Simulation summary

When Cu2O (Pn-3m) (+2.4% biaxial strain in the (001) plane) is calculated with DFT-PBEsol (remark: without LO-TO splitting), the top optical phonon is 661 cm⁻¹. In experiments on unstrained Cu2O (Pn-3m), the highest zone-centre phonon is 79 meV, or 637 cm⁻¹ (Γ4- (Γ15-) mode).
We ran MACE-MPA-0 (machine-learned potential) on HfGe2TaO8 (C222) (remark: without LO-TO splitting) and found that its top optical phonon is 783 cm⁻¹.
We ran PET-OMAD-S (machine-learned potential) on W2NbTa2C5 (C2/m) (remark: without LO-TO splitting) and found that its top optical phonon is 690 cm⁻¹.
When marcasite-type ruthenium diantimonide (Pnnm) (under biaxial strain of +2.4% in the (001) plane, other dimensions fixed) is calculated with PET-MAD-S 1.6+D3(BJ) (machine-learned potential) (remark: without LO-TO splitting), the top optical phonon is 220 cm⁻¹.